Calculated properties

| compound | symmetry | system | functional | remark | result |
|---|---|---|---|---|---|
| rhombohedral ordered PbTe₀.₅S₀.₅ | R3̄m | Se substituting for S (SeS), 14.3% Se doping, in-plane biaxial strain of -1.5%, (0001) orientation (pseudocubic {111}) | DFT-PBE | - | calculated widest gap near the Fermi level 0.363 eV; calculated gap between filled and empty levels 0.363 eV |
| tetragonal potassium iron arsenide (KFe₂As₂) | I4/mmm | - | SevenNet-l3i5 (machine-learned potential) | - | volume 20.0 Å³/atom |
| Mg3CdZn2O6 | P3m1 | neutral O vacancy (site 6 of 6), 36-atom cell | DFT-HSE06 | - | calculated widest gap near the Fermi level 1.038 eV; calculated gap between filled and empty levels 1.038 eV |
| orthorhombic iron nickel boride (FeNiB₂) | Pmn2₁ | (100) surface, 9.2 Å thick film | DFT-PBE | doubtful: it includes the strain energy of another functional's geometry | surface energy 2.99 J/m2 |